DFT results

an O vacancy in amorphous InGaZnO4 of low density (5.53 g/cm³) (168-atom sample no. 8) was studied in HSE06 + transition-state theory with r2SCAN prefactors (remark: a learned potential made the glass; not checked against measurements), where its log10(D [cm²/s]) (q = +2, T = 100 °C) equals -18.9, its log10(D [cm²/s]) (q = +2, T = 200 °C) equals -15.4, its log10(D [cm²/s]) (q = +2, T = 300 °C) equals -13.2 and its log10(D [cm²/s]) (q = +2, T = 400 °C) equals -11.7.